First-principles data

gaseous WCl5(NEtMe), name: pentachloro(ethylmethylamido)tungsten | G0W0@ωB97X-D3(BJ)//ωB97X-D3(BJ) (remark: not checked against measurements) | binding energy of occupied level 19 counted down from the HOMO, degenerate levels counted once 20.5 eV | binding energy of occupied level 20 counted down from the HOMO, degenerate levels counted once 22.7 eV | binding energy of occupied level 21 counted down from the HOMO, degenerate levels counted once 24.3 eV | binding energy of occupied level 22 counted down from the HOMO, degenerate levels counted once 24.7 eV | binding energy of occupied level 23 counted down from the HOMO, degenerate levels counted once 24.7 eV | binding energy of occupied level 24 counted down from the HOMO, degenerate levels counted once 25.3 eV
gaseous Mo(CF3)Cl5, name: pentachloro(trifluoromethyl)molybdenum | G0W0@ωB97X-D3(BJ)//ωB97X-D3(BJ) (remark: not checked against measurements) | binding energy of occupied level 19 counted down from the HOMO, degenerate levels counted once 23.7 eV | binding energy of occupied level 20 counted down from the HOMO, degenerate levels counted once 24.5 eV | binding energy of occupied level 21 counted down from the HOMO, degenerate levels counted once 25.0 eV | binding energy of occupied level 22 counted down from the HOMO, degenerate levels counted once 25.5 eV | binding energy of occupied level 23 counted down from the HOMO, degenerate levels counted once 26.1 eV | binding energy of occupied level 24 counted down from the HOMO, degenerate levels counted once 38.5 eV
gaseous Rh(C5Me5)(CO)2, name: dicarbonyl(pentamethylcyclopentadienyl)rhodium | G0W0@ωB97X-D3(BJ)//ωB97X-D3(BJ) (remark: not checked against measurements) | binding energy of occupied level 19 counted down from the HOMO, degenerate levels counted once 15.6 eV | binding energy of occupied level 20 counted down from the HOMO, degenerate levels counted once 15.8 eV | binding energy of occupied level 21 counted down from the HOMO, degenerate levels counted once 17.1 eV | binding energy of occupied level 22 counted down from the HOMO, degenerate levels counted once 18.2 eV | binding energy of occupied level 23 counted down from the HOMO, degenerate levels counted once 18.4 eV | binding energy of occupied level 24 counted down from the HOMO, degenerate levels counted once 20.3 eV
gaseous Fe(acac), name: (acetylacetonato)iron | G0W0@ωB97X-D3(BJ)//ωB97X-D3(BJ) (remark: not checked against measurements; a ground state's spin is unsure) | binding energy of occupied level 19 counted down from the HOMO, degenerate levels counted once 14.4 eV | binding energy of occupied level 20 counted down from the HOMO, degenerate levels counted once 14.5 eV | binding energy of occupied level 21 counted down from the HOMO, degenerate levels counted once 14.5 eV | binding energy of occupied level 22 counted down from the HOMO, degenerate levels counted once 14.8 eV | binding energy of occupied level 23 counted down from the HOMO, degenerate levels counted once 15.2 eV | binding energy of occupied level 24 counted down from the HOMO, degenerate levels counted once 15.5 eV
gaseous Pt(CO)2(NMe3), name: dicarbonyl(trimethylamine)platinum | G0W0@ωB97X-D3(BJ)//ωB97X-D3(BJ) (remark: not checked against measurements) | binding energy of occupied level 19 counted down from the HOMO, degenerate levels counted once 29.5 eV | binding energy of occupied level 20 counted down from the HOMO, degenerate levels counted once 33.9 eV